Simulation summary

Compound & Symmetry & Functional & Mean electronic relative permittivity & Long-wavelength refractive index (mean over directions) & Birefringence (extraordinary less ordinary index) \\
\hline
Na$_{2}$RaSnSe$_{4}$ & I$\bar{4}$2m & PBEsol & 5.500 & 2.345 & 0.028 \\